Computed values

r2SCAN ΔSCF on r2SCAN+rVV10 geometries gives an O atom (in C2H6O2Sb; bonded to H and Sb; accepting an H bond from O, donating an H bond to O) of the adsorbed product of the step O-Sb(OEt)2* + H2O → O-Sb(OH)(OEt)* + EtOH (earlier: Sb(OEt)3 binds at O-H and loses OEt as EtOH) on α-cristobalite SiO2(101) with 4.9 single silanols per nm² (coverage 0.61 per nm²) (remark: not checked against measurements; the product may have lower forms; less sure, as electrons probably drifted into a level that the hole pulls down) a XPS chemical shift of O 1s vs. O bonded to 2 H in H2O(g) of -2.10 eV and a final-state component ΔE_final of the O 1s shift from O bonded to 2 H in H2O gas of -2.84 eV.

PBEsol ΔSCF on HSE06 geometries gives an O atom (bonded to 3 Al at 1.74 to 1.85 Å; 2.4 Å from the defect's centre; 3.0 Å into the amorphous Al2O3 from the interface) at an O vacancy (charge 0; 2.0 Å into the amorphous Al2O3 from the interface) in a stack of amorphous ZrO2 on an amorphous Al2O3 substrate (remark: atoms' shifts narrowly missed their lab check; one small model of the interface; includes this model's interface dipole) an oxygen 1s binding energy minus its average over the interior of the amorphous ZrO2 lacking the defect of 0.82 eV, an initial-state part of ΔEB(O 1s) w.r.t. the mean EB of interior sites in amorphous ZrO2 with the defect absent of -0.30 eV and a final-state term in ΔEB(O 1s), taking the interior mean of the defect-free amorphous ZrO2 as zero of 1.12 eV.